At the r²SCAN level, cubic Cs<sub>2</sub>F<sub>6</sub>MnPd in Fm-3m shows a largest site-resolved magnetic moment of 3.98 μ_B, a volume magnetization μ<sub>0M</sub> of 0.21 T and an E(lowest non-FM order) − E(FM) of 67 meV per magnetic atom.
At the r²SCAN level, orthorhombic NiPd<sub>2</sub>Ti in Cmcm (nonmagnetic calculation) shows a compression modulus of 200 GPa.
At the r²SCAN level, monoclinic Na<sub>2</sub>HPO<sub>4</sub> (sodium phosphate dibasic) in P2<sub>1</sub> shows a density ρ of 2.61 g/cm3, a formation energy with respect to competing phases of -5 meV atom⁻¹ and a cohesive energy per atom of 4.58 eV atom⁻¹. Measurements on Na2HPO4 (nahpoite, P21/m) find a density of 2.58 g/cm³ (X-ray density from cell).
According to r2SCAN+U, orthorhombic NiO<sub>3</sub>Pt in Cmmm has a density ρ of 9.51 g/cm3 and a formation energy with respect to competing phases of 32 meV atom⁻¹.